Simulation summary

1. Pb2Nb2O7 (C2/m): DFT-PBEsol total (electronic + ionic) dielectric constant 28.1; vs measured: Pb2Nb2O7 (distorted fluorite, rhombohedral): static permittivity = 110 (ceramic, 298 K)